At the optB86b-vdW level, 6-layer WS₂ with AbA BcB AbA BcB AbA BcB stacking (stacking order: bottom → top, anions: uppercase) (remark: not checked against measurements) shows a VBM relative to the vacuum level above of -5.339 eV and a conduction band edge with respect to the vacuum level above the slab of -4.252 eV.
At the rev-vdW-DF2 with spin-orbit coupling level, a 5-layer stack of WSe2 in AbA BaB CbC BaB AbA stacking (stacking order: bottom → top, anions: uppercase) (remark: not checked against measurements) shows an E_VBM(Γ) − E_vac (top side) of -5.052 eV, a VBM weight on layer 1 from the bottom of 7 %, a VBM weight on layer 2 from the bottom of 27 %, a VBM weight on layer 3 from the bottom of 33 %, a VBM weight on layer 4 from the bottom of 27 % and a VBM weight on layer 5 from the bottom of 7 %.
At the optB86b-vdW level, the polar AbA BcB configuration of parallel bilayer MoS₂ (ε_biaxial = +1%, registry given bottom first, anions in caps) (remark: not checked against measurements) shows a VBM relative to the vacuum level above of -5.642 eV and a conduction band edge with respect to the vacuum level above the slab of -4.577 eV.